Simulation summary

## TaIrO4 (#12), (100) surface plane, 5.9 Å thick film
r2SCAN meta-GGA results
theoretical smallest valence-to-conduction band gap at the same k-point: 1.400 eV